Calculated properties

* Ruddlesden-Popper-type Sr2TiO4, I4/mmm film, (001) orientation, epitaxially clamped to SrVO3: PBEsol (remark: not checked against measurements) E(strained) − E(stress-free) 43.2 meV per formula unit, avg. in-plane stress (tensile +, compressive −) -4.8 GPa, ε_biaxial (positive in tension) -1.59 %
* clean Mo(110) surface, reaction Ru(dmbd)(CO)3 → Ru(dmbd)(CO)2* + CO* (Ru(dmbd)(CO)3 = tricarbonyl(2,3-dimethylbutadiene)ruthenium), lateral cell area 1.12 nm², under 10 Pa of gas: transition-state theory on optB88-vdW//r²SCAN+rVV10 (remark: r2SCAN+rVV10 missed its lab check on sticking probabilities; a lower path may exist) base-10 logarithm of the unimolecular rate constant from the adsorbed state in s⁻¹ at 250 °C 9.2
* gas-phase reaction e + SeOF → SeO + F⁺ + 2e: CCSD(T)//ωB97X-D3(BJ) (remark: not checked against measurements) thermodynamic energy threshold E_thr at 0 K 20.73 eV
* WSi2(112) (tetragonal, Si termination) with Ta on one top-plane Si site: r²SCAN+rVV10 on rescaled rev-vdW-DF2 geometries (remark: the same calculation in rev-vdW-DF2 missed its lab check on pure metals) substitution energy of Ta for Si relative to bulk Ta and bulk Si 1.34 eV, energy of segregation from the corresponding site 4.4 Å deep to this site (negative if favorable) -0.29 eV
* [In(C2H7NO)(H2O)4]3+ + C2H7NO = [In(C2H7NO)2(H2O)2]3+ + 2 H2O (aqueous), ligand, in any protonation state: ethanolamine: r²SCAN-D4/SMD//B3LYP-D4 with no outer waters (remark: the same calculation in ωB97M-V/SMD missed its lab check; the method's mean absolute error on like measurements is 8.8 log units) common logarithm of the equilibrium binding constant at 25 °C 7.8
* single Mo adatom on Ru(0001), with a quarter layer of O in hcp hollows (2×2), unreacted with the surface: r²SCAN+rVV10 (remark: this method missed its lab check; rests on an intact structure that is metastable against reacting with the surface; the slab's magnetism may be an artefact) adatom adsorption energy vs. free atom, sign chosen so that positive means bound 3.70 eV
* gaseous IrCl2Br2, name: dibromodichloroiridium: binary-encounter-Bethe (BEB) theory on Hartree-Fock orbitals with an ωB97M-V threshold (remark: not checked against measurements; its ionization threshold is unsure; Hartree-Fock's electronic state may differ from DFT's; a ground state's spin is unsure) total electron-impact ionization cross section at 70 eV 17.7 Å², total electron-impact ionization cross section at 100 eV 17.0 Å², total electron-impact ionization cross section at 200 eV 13.3 Å², total electron-impact ionization cross section at 500 eV 7.75 Å², total electron-impact ionization cross section at 1000 eV 4.68 Å²
* bixbyite indium(III) oxide in Ia-3, Cl_i: G0W0@r²SCAN + r²SCAN relaxation energies (remark: a lower state may be missing; an unsure finite-size correction; the host's gap may be too narrow; a doubtful quasiparticle; not converged with the cell's size; not checked against measurements) (+/3+) transition level above the valence band 0.31 eV
* H-terminated Si(111) with one H per top-layer Si atom, etch step (*Si)3SiH + H2O(g) + H2O(g) → (*Si)3Si(OH) + H2(g) + H2O(g) (H2O replacing H, with a second H2O as the proton's relay), 1.15 nm² slab cell: RPBE//r²SCAN+rVV10 (remark: not checked against measurements) co-adsorption energy of both molecules before reaction (negative if bound) 0.04 eV, overall reaction energy, separated reactants to separated products -0.38 eV, reaction energy before product desorption, relative to the separated reactants -0.44 eV, combined desorption energy of the two gas-phase products 0.06 eV
* the gas-phase dissociative ionization e⁻ + Ru(CO)3(N2) → Ru(CO)2(N2) + CO⁺ + 2 e⁻: B2GP-PLYP-D3(BJ)//ωB97X-D3(BJ) (remark: not checked against measurements) thermodynamic energy threshold E_thr at 0 K 15.80 eV
* TiSi2 in Fddd, cleavage on the (100) plane, C54 structure, axes b < a < c, cut between atomic planes 0.62 Å apart, with Si outermost on both sides: RPBE on rescaled r²SCAN geometries (remark: not checked against measurements) relaxed cleavage energy (sum over both faces, 1×1 cell) 3.43 J/m^2, rigid W_sep (both faces together, unrelaxed) 3.65 J/m^2, ideal cleavage strength (rigid separation, estimated at the opening where the r2SCAN stress peaks) 24.6 GPa
* amorphous GaZnO_x (Ga/Zn = 1/2), O atom (bonded to 1 Ga and 3 Zn at 1.86 to 2.16 Å), non-defective cell, melt-quench realization 2: r²SCAN (remark: such values missed their lab check; a learned potential made the glass) NQCC C_Q for ¹⁷O 1.99 MHz, electric field gradient asymmetry parameter 0.52
* InGaZnO4 in P2/m, Ir on Ga's site, with its cations ordered, net spin 1 μB at charge +1 and 2 μB at charge 0: HISS + one-dimensional multiphonon theory with HSE06 coupling (remark: such values missed their lab check badly, and real capture can be far faster) σn (direct multiphonon, 300 K, q = +1) 7.8e-14 cm²
* H⁻ formation from gas-phase AlH2(OH)⁻ by neutral loss of AlH(OH): ωB97M-V//ωB97X-D3(BJ) (remark: not checked against measurements; the ion is at best metastable) energy of dissociation at 0 K 2.82 eV
* β-ZrF4(100) surface, reaction Zr* + 4 F* + Hhfac(g) → Zr vacancy + ZrF3(hfac)(g) + HF(g) at a top Zr atom (originally bonded to 6 F), 1.54 nm² slab cell: r²SCAN+rVV10 (remark: this method missed its lab check on which materials etch) total reaction energy per atom removed 3.36 eV
* W substituting for Ga together with added H near the amorphous SiO2/amorphous InGaZnO4 interface (structural model 2), 2.5 Å from interface 1 on the amorphous InGaZnO4 side: TASK (remark: one site in one model; a metastable level in HSE06; the glass itself may hold the carrier; the passivant doesn't stay bonded at the defect; includes a wider rearrangement of the stack; an unsure charge correction; its depth differs with its charge; the same calculation in HSE06 missed its lab check) thermodynamic transition level ε(+3/+2) relative to the valence band maximum of amorphous InGaZnO4 1.80 eV
* t-phase HfO2 (space group P42/nmc) with 37.5 cation% Sn, fully relaxed, single Hf20Sn12O64 SQS: HSE06 (remark: not checked against measurements; the tetragonal cell is distorted, and is tetragonal only on average) pseudocubic short-axis length 5.039 Å, bpc (apc ≤ bpc ≤ cpc) 5.087 Å, largest pseudocubic lattice parameter 5.321 Å
* the gas-phase dissociative ionization e⁻ + SiBr(OMe)2 → SiBr(OMe) + OCH3⁺ (rearranged) + 2 e⁻: CCSD(T)//ωB97X-D3(BJ) (remark: not checked against measurements) thermodynamic energy threshold E_thr at 0 K 10.04 eV
* gaseous tert-butanol (tBuOH), O atom (bonded to H and C), isolated molecule: PBEsol ΔSCF on r²SCAN+rVV10 geometries O 1s core ionization energy (vacuum-level reference, calibrated using one measured peak) 538.34 eV, O 1s binding energy shift relative to O bonded to 2 H in gas-phase H2O -1.56 eV
* 4-atom molybdenum nucleus on the surface of monolayer WSe2, most stable structure that is 3D or stands on the surface: r²SCAN+rVV10 shortest Mo-Mo distance in the cluster 2.10 Å, shortest bond length to surface Se 2.56 Å, Q_Bader of the cluster 0.79 e, sum of the Hirshfeld spin moments of the cluster atoms 0.1 μ_B, binding energy of the cluster to the surface, relative to the free cluster in the same frozen geometry (positive if bound) 2.94 eV
* F_O defect in a-In-Zn-O (In/Zn = 5/1), in place of an O atom that had two Zn neighbors at 1.87 and 1.91 Å and one In neighbor at 2.03 Å: HSE06 (relaxed in HSE06) (remark: a learned potential made the glass; not checked against measurements; one site in one model; includes a lasting rearrangement of the glass) (−/+) transition level below the conduction band -1.39 eV
* pristine TiN (100) facet, surface Ti atom (bonded to 5 N, and to N of the adsorbate; 0.1 Å below the adsorbate-free surface's top heavy atom; one of 2 alike) beside the adsorbed product of the step Hf(NMe2)4 → Hf(NMe2)3* + NMe2*, adsorbed at an areal density of 0.86/nm²: r²SCAN ΔSCF on r²SCAN+rVV10 geometries (remark: its lab check passed, but had no case like this; the program warned about the relaxation's electronic state; its calibration, in a metal, may not carry over; the product may have lower forms) binding energy Eb of the titanium 2p3/2 level with respect to the Fermi energy after calibration to one experimental line 454.68 eV
* V_O filled by one H in amorphous In-Ga-O, In:Ga = 1:5, q = +1, H–Ga = 1.65 Å, H–In = 2.01 Å, nearest O at 2.65 Å from H: r²SCAN (remark: a learned potential made the glass; this method's wavenumbers just missed their lab check) highest harmonic vibrational frequency of H 1533 1/cm, Bader charge on H -0.45 e
* amorphous In-Ga-Zn oxide (In:Ga:Zn = 2:3:1), In atom (neighbours O at 2.08, 2.08, 2.20, 2.23, 2.29 and 2.50 Å; nearest metal Ga at 3.03 Å; 3.99 Å from the defect) at interstitial H (charge 0; as H on metal; nearest metals Zn at 1.8 Å, Ga at 2.2 Å, In at 2.5 Å, Ga at 3.2 Å and Ga at 3.4 Å): LAK on r²SCAN geometries (remark: a learned potential made the glass; the structure isn't a minimum in HSE06; the isotropic part lacks core polarization; this form is never the stable one in HSE06) a_iso(¹¹⁵In) -45.6 MHz, smallest-magnitude principal value of the ¹¹⁵In hyperfine tensor -36.1 MHz, ¹¹⁵In hyperfine coupling tensor principal component (intermediate in magnitude) -49.8 MHz, ¹¹⁵In hyperfine coupling tensor principal component (largest in magnitude) -50.7 MHz
* isolated MgO(100) slab of 8 cation planes built from the B1 (Fm-3m) phase, clean film held at -2% biaxial lattice strain: r²SCAN+rVV10 (remark: not checked against measurements) ⟨M–O⟩ bond length of 5-coordinated surface O atoms 2.07 Å, ⟨q_Bader⟩ of surface O_5c -1.67 e
* α-cristobalite SiO2(101) surface with 4.9 single silanol groups per nm², band of the umbrella of CH3 bonded to N (4 modes per cell) at the reacting site after the step O-H* + HfCp(NMe2)3 → O-Hf(C5H5)(NMe2)2* + HNMe2, 1.6 nm² per periodic cell: rev-vdW-DF2 (remark: not checked against measurements; the product may have lower forms) integrated IR absorption intensity per cell, polarised along the surface normal 0.4 km/mol
* φ-AgIn2, r²SCAN geometry: r²SCAN average Fermi velocity 13.1 ×10⁵ m/s
* titanium in P6_3/mmc, Co_Ti at the prismatic ⟨a⟩ edge dislocation, b = 1/3⟨11-20⟩, line direction [0001], slip plane (1-100), one defect per 9.2 Å of dislocation line: PBEsol shortest bond length of Co at the dislocation core 2.31 Å, Löwdin charge on Co at the dislocation core 0.19 e, distance r from the core center, most stable site 1.3 Å, excess Voronoi cell volume at its preferred segregation site in the solute-free core -4.4 %
* (0001) face of beta-Si3N4 bearing 6.0 NH2 and 6.0 NH species per square nanometre, Ga atom (in C4H10Ga; bonded to 2 C, and to 2 N of the surface) of the adsorbed product of the step N-H* + GaEt3 → N-GaEt2* + C2H6, adsorbed at an areal density of 0.67/nm²: HSE06 ΔSCF on r²SCAN+rVV10 geometries (remark: its lab check passed, but had no case like this; its calibration, in a metal, may not carry over; the product may have lower forms) Ga 2p3/2 binding energy (referenced to the vacuum level of the adsorbate-free surface, calibrated to one measured line) 1120.33 eV
* gas-phase reaction MoFCl4 → MoCl4 + F: a collision-limit estimate on ωB97M(2)//PBE0-D3(BJ) (remark: not checked against measurements) log₁₀ of the upper-bound high-pressure-limit rate coefficient in s⁻¹ at 200 °C -19.2, log₁₀ of the upper-bound high-pressure-limit rate coefficient in s⁻¹ at 300 °C -13.0, log₁₀ of the upper-bound high-pressure-limit rate coefficient in s⁻¹ at 400 °C -8.6
* gas-phase reaction ScCp2(SMe) → ScCp2 + SMe: ωB97M(2)//PBE0-D3(BJ) (remark: not checked against measurements) bond strength as the dissociation enthalpy at T = 298 K 358.4 kJ/mol
* dehydrogenation of Hacac* to acac* and H* over Ir(111), Hacac: acetylacetone (enol), acac: acetylacetonate: optB88-vdW//rev-vdW-DF2 (remark: the same calculation in rev-vdW-DF2 missed its lab check) ETS − EIS, with the adsorbed reactant as initial state 0.54 eV, apparent activation barrier, referenced to the gas-phase reactant -0.94 eV